DFT results

crystal  space group  system  theory  lowest optical phonon frequency at Γ (imaginary shown as negative) [cm-1]
silver copper sulfide AgCuS  Cmcm  -  SevenNet-0 (machine-learned potential)  33.58
ordered AlAs$_{0.8}$Sb$_{0.2}$  I$\bar{4}$  -  PET-MAD-S 1.6 (machine-learned potential)  101.7
SrIrRu intermetallic  Imma  -  SevenNet-0 (machine-learned potential)  -155.1
Ge$_{2}$SSnTe$_{2}$  P$\bar{3}$m1  -  PET-MAD-S 1.6 (machine-learned potential)  -115.2
hafnium tantalum chromium carbide HfTaCr$_{2}$C$_{4}$  R$\bar{3}$m  -  PET-OMat-S (machine-learned potential)  68.24
potassium gold cadmium sulfide KAuCdS$_{2}$  P2/c  -  PET-MAD-S 1.6 (machine-learned potential)  47.14
C6H7NO3  P21/m  at 3 GPa  r²SCAN+D3(BJ)  33.47
iron titanium silicide Fe$_{4}$TiSi$_{3}$  P4/mmm  -  MACE-MPA-0 (machine-learned potential)  171.9
YSc2AlC  P4/mmm  -  DFT (PBEsol)  137.3
InLa$_{4}$SbSe$_{2}$  P2/m  -  DFT (PBEsol)  58.71
cesium lithium rhodium fluoride Cs$_{2}$LiRhF$_{6}$  Fm$\bar{3}$m  -  DFT (PBEsol)  -75.84
UNi$_{4}$Al intermetallic  F$\bar{4}$3m  under biaxial strain of +2% in the (001) plane  r2SCAN meta-GGA  -53.09
PbBiAsS5  P-1  -  SevenNet-0 (machine-learned potential)  25.83
Co$_{2}$PtNi$_{9}$ intermetallic  P4/mmm  -  MACE-MPA-0 (machine-learned potential)  92.61
BaZnPbGa$_{2}$ intermetallic  Imm2  -  HSE06 hybrid DFT  35.91
BrITeZr  R3m  -  rVV10  55.97
aluminum molybdenum oxide Al$_{2}$MoO$_{6}$  P$\bar{3}$1m  -  PET-OMat-S+D3(BJ) (machine-learned potential)  256.8
ordered Pd$_{2}$Ge$_{0.5}$Si$_{0.5}$  P4/mmm  -  PET-OMat-S (machine-learned potential)  102.4
CsRbBa2P2  P-4m2  -  DFT (PBEsol)  43.02
BeHg$_{3}$S$_{2}$Se$_{2}$  R3m  -  PET-OMAD-S (machine-learned potential)  14.22
TaTi$_{2}$W$_{3}$Al$_{2}$ intermetallic  C2  -  PET-OMat-S (machine-learned potential)  69.53
C$_{7}$H$_{11}$NO$_{4}$  P2$_{1}$  under 4 GPa pressure  PET-OMAD-S+D3(BJ) (machine-learned potential)  48.12
yttrium tantalum niobium oxide Y$_{2}$TaNbO$_{8}$  P2  -  SevenNet-l3i5 (machine-learned potential)  112.6
PdCoIn4  P4/mmm  -  DFT (PBEsol)  83.20